DFT results

With hybrid DFT (HSE06), we obtain for the (120) TB in monoclinic HfO₂ (remark: not checked against measurements; a lower structure may exist) a work of separation, W_sep of 1.70 J/m².